{"compound": "hydroxylated α-cristobalite SiO2(101) with 4.9 single silanols per nm²", "system": "reaction O-Mn(EtCp)* + NH3 → O-Mn(NH2)* + EtCpH (co-reactant's ligand exchange; following O-H* + Mn(EtCp)2 → O-Mn(EtCp)* + EtCpH; the grafted Mn is bonded to one O and one OH of the surface), 1.63 nm² cell", "method": "r2SCAN+rVV10", "H-C distance at the transition state (a bond that the reaction forms) [Å]": 1.32, "Mn-N distance at the transition state (a bond that the reaction forms) [Å]": 2.06, "N-H distance at the transition state (a bond that the reaction breaks) [Å]": 1.47, "Mn-C distance at the transition state (a bond that the reaction breaks, shortest of 5) [Å]": 2.39, "Mn-C distance at the transition state (a bond that the reaction breaks, longest of 5) [Å]": 3.38, "lower bound on the transition state's imaginary frequency [cm-1]": 966}
{"compound": "hydroxylated α-Al2O3(0001), with 15.3 bridging OH per nm²", "system": "reaction O-InMe2* + H2O → O-InMe(OH)* + CH4 (co-reactant's ligand exchange; following O-H* + InMe3 → O-InMe2* + CH4; the grafted In is bonded to one O and one OH of the surface), 1.37 nm² cell", "method": "r2SCAN+rVV10", "H-C distance at the transition state (a bond that the reaction forms) [Å]": 1.43, "In-O distance at the transition state (a bond that the reaction forms) [Å]": 2.34, "O-H distance at the transition state (a bond that the reaction breaks) [Å]": 1.23, "In-C distance at the transition state (a bond that the reaction breaks) [Å]": 2.47, "lower bound on the transition state's imaginary frequency [cm-1]": 1183}
{"compound": "Si(100)-2×1 fully terminated by H–Si–Si–H dimers", "system": "reaction Si-H* + LaCp3 → Si-La(C5H5)2* + CpH (ligand exchange on a hydrogen-ended surface), 1.18 nm² cell", "method": "r2SCAN+rVV10", "H-C distance at the transition state (a bond that the reaction forms) [Å]": 1.30, "La-Si distance at the transition state (a bond that the reaction forms) [Å]": 3.44, "Si-H distance at the transition state (a bond that the reaction breaks) [Å]": 1.99, "La-C distance at the transition state (a bond that the reaction breaks, shortest of 5) [Å]": 2.89, "La-C distance at the transition state (a bond that the reaction breaks, longest of 5) [Å]": 2.99, "lower bound on the transition state's imaginary frequency [cm-1]": 255}
{"compound": "otherwise clean InAs(110)", "system": "reaction AsH2C(CH3)3(g) + CH3* → AsHC(CH3)3* + CH4(g) (exchange with a surface group; the molecule's H atom bonds to the surface group's C atom, and the rest of the molecule stays on the surface) at a surface In atom, a neighbouring As bears H, 1.57 nm² cell", "method": "r2SCAN+rVV10", "H-C distance at the transition state (a bond that the reaction forms) [Å]": 1.49, "As-H distance at the transition state (a bond that the reaction breaks) [Å]": 1.79, "In-C distance at the transition state (a bond that the reaction breaks) [Å]": 2.37, "lower bound on the transition state's imaginary frequency [cm-1]": 1141}
{"compound": "otherwise clean GaAs(111)A-2×2", "system": "reaction PH3(g) + CH3* → PH2* + CH4(g) (exchange with a surface group; the molecule's H atom bonds to the surface group's C atom, and the rest of the molecule stays on the surface) at a surface Ga atom, a neighbouring As bears H, 1.66 nm² cell", "method": "r2SCAN+rVV10", "H-C distance at the transition state (a bond that the reaction forms) [Å]": 1.43, "P-H distance at the transition state (a bond that the reaction breaks) [Å]": 1.76, "Ga-C distance at the transition state (a bond that the reaction breaks) [Å]": 2.20, "lower bound on the transition state's imaginary frequency [cm-1]": 1199}
{"compound": "hydroxylated rutile-phase SnO2(110) bearing 4.7 terminal and 4.7 bridging OH groups per nm²", "system": "reaction O-H* + ZnMe2 → O-ZnMe* + CH4 (first ligand exchange), 1.29 nm² cell", "method": "r2SCAN+rVV10", "remark": "sensitive to the slab's thickness", "H-C distance at the transition state (a bond that the reaction forms) [Å]": 1.47, "Zn-O distance at the transition state (a bond that the reaction forms) [Å]": 2.96, "O-H distance at the transition state (a bond that the reaction breaks) [Å]": 1.18, "Zn-C distance at the transition state (a bond that the reaction breaks) [Å]": 2.08, "lower bound on the transition state's imaginary frequency [cm-1]": 861}